First-principles data

We ran GGA-PBEsol on Ba₂AuIn₃ (Cm) and found that its volume is 29.6 Å³/atom.
We ran r2SCAN+rVV10 on HfNb₅Au₂ (P-4m2) and found that its theoretical band gap is 0.00 eV.